Computed values

Calculations on the band of the rock of CH3 bonded to O (4 modes per cell) at the reacting site after the step Si-H* + Si(nPr)(OMe)3 → Si-Si(nPr)(OMe)2* + MeOH on Si(100)-(2×1) with the dangling bond of each dimer atom saturated by H (1.2 nm² surface cell) with DFT (PBEsol) (remark: the product may have lower forms) yield an intensity-weighted mean harmonic frequency of 1149 cm^-1.
Calculations on the band of the Si-O stretch of OH bonded to Si (mixed with the bend of OH bonded to Si; one mode per cell) at the reacting site after the step O-H* + Si(nPr)Cl3 → O-Si(nPr)Cl2* + HCl on a-SiO₂ (4.1 OH/nm²) (1.5 nm² surface cell) with DFT (PBEsol) (remark: such values missed their lab check in r2SCAN+rVV10; one small patch, and a learned potential made the glass; the product may have lower forms) yield a harmonic wavenumber of 899 cm^-1.